{"compound": "Ge2 S1 Te1", "space_group": "P2_1/m, #11", "system": "(010) surface plane, 6.0 Å film", "method": "HISS", "ionization potential (IP) [eV]": 5.37}
{"compound": "Ba1 Se2 Te1", "space_group": "C2/c, #15", "system": "(001) surface plane, 3.6 Å film", "method": "r2SCAN", "ionization potential (IP) [eV]": 4.63}
{"compound": "Ga2 S3", "space_group": "Cm, #8", "system": "(010) surface plane, 5.5 Å film", "method": "HSEsol", "ionization potential (IP) [eV]": 6.27}
{"compound": "Ba1 F4 Mn1", "space_group": "Cmc2_1, #36", "system": "(010) surface plane, 7.5 Å film", "method": "PBEsol", "remark": "not the ground state", "ionization potential (IP) [eV]": 4.08}
{"compound": "TlSe-type TlS", "system": "(100) surface plane, 3.8 Å film", "method": "r2SCAN", "ionization potential (IP) [eV]": 5.71}
{"compound": "Cd4 S3 Te1", "space_group": "R3m, #160", "system": "(11-20) surface plane, 10.6 Å film", "method": "SG4", "ionization potential (IP) [eV]": 5.28}
{"compound": "Hf1 Pt1 Se6 Sn1", "space_group": "R3, #146", "system": "two-dimensional (2D) nanosheet, 3 layers", "method": "HISS", "ionization potential (IP) [eV]": 6.54}
{"compound": "Br6 Ge1 Tl1 Y1", "system": "(11-20) slab, about 14 Å thick (on the ordered crystal's own axes)", "method": "LDA", "ionization potential (IP) [eV]": 6.74}